DFT results

aluminum nitride, hydrogen at an interstitial site paired with substitutional hafnium on the aluminum site, charge +1, spin 1/2, about Cs symmetry, nucleus: Al with 4 N at 1.88 to 1.90 Å, 3.63 Å from the atom with the most spin by r²SCAN on HSE06 geometries (remark: this charge is never the stable one; the isotropic part lacks core polarization) -> isotropic ²⁷Al hyperfine coupling a 8.81 MHz, axial ²⁷Al hyperfine coupling b (A∥ = a + 2b) 0.85 MHz